Calculated properties

| Crystal | Symmetry | System | Method | Result |
|---|---|---|---|---|
| AgCuAu2Sn2 | #63 | - | DFT (PBE) | d_max from Sn to its first coordination shell 3.123 angstrom |
| η-AuSn4 | #68 | biaxially strained by -0.75% in the (001) plane | DFT (PBEsol) | d_max from Sn to its first coordination shell 3.015 angstrom; out-of-plane strain ε_⊥ for the (001) orientation 0.690 % |
| CdSn2ZnO4 | #25 | under 3 GPa pressure | r2SCAN+D3(BJ) | d_max from Sn to its first coordination shell 2.166 angstrom; ΔV/V_0 -8.364 % |
| SnSiO4 | #31 | biaxially strained by +1.5% in the (100) plane | DFT (PBEsol) | d_max from Sn to its first coordination shell 2.121 angstrom; out-of-plane strain ε_⊥ for the (100) orientation -0.960 % |
| SnSi7C8 | #8 | biaxially strained by -0.5% in the (001) plane | DFT (PBEsol) | d_max from Sn to its first coordination shell 2.125 angstrom; out-of-plane strain ε_⊥ for the (001) orientation 0.167 % |
| Au10SnBi | #5 | under uniaxial strain of -1.6% in the [100] direction | DFT (PBE) | d_max from Sn to its first coordination shell 3.030 angstrom; mean lateral strain ε_lat 0.819 % |
| Ca2SnO4 | Pbam | - | DFT (PBE) | d_max from Sn to its first coordination shell 2.172 angstrom |
| SnGe5Se2Te4 | #8 | under uniaxial strain of -1% in the [001] direction | DFT (PBE) | d_max from Sn to its first coordination shell 3.342 angstrom; mean lateral strain ε_lat 0.019 % |
| TiSn3Se8 | P2/m | +2.25% biaxial strain in the (100) plane | r2SCAN+D3(BJ) | d_max from Sn to its first coordination shell 2.735 angstrom; out-of-plane strain ε_⊥ for the (100) orientation -2.645 % |
| ottemannite Sn2S3 | - | biaxially strained by +3% in the (010) plane | rVV10 | d_max from Sn to its first coordination shell 3.524 angstrom; out-of-plane strain ε_⊥ for the (010) orientation -1.363 % |
| Ca2AgSn | Amm2 | - | DFT (PBEsol) | d_max from Sn to its first coordination shell 3.263 angstrom |
| Ag2InSn | #65 | biaxially strained by -2% in the (010) plane | r2SCAN meta-GGA | d_max from Sn to its first coordination shell 3.092 angstrom; out-of-plane strain ε_⊥ for the (010) orientation 1.834 % |
| SnGe3Te4 | Pm | -3% biaxial strain in the (001) plane | rev-vdW-DF2 | d_max from Sn to its first coordination shell 3.179 angstrom; out-of-plane strain ε_⊥ for the (001) orientation 0.800 % |